We ran r²SCAN+rVV10 on RbPbPS4 (P212121) and found that its shear modulus is 6.4 GPa, its Young's modulus is 17.4 GPa, its Poisson ratio is 0.36, its density is 4.04 g/cm³, its hydrostatic bulk modulus is 19.5 GPa and its universal anisotropy index is 9.8. In the lab, RbPbPS4 (phase not stated) shows a density of 4.053 g/cm³ (153 K, X-ray density, below the 182-184 K transition).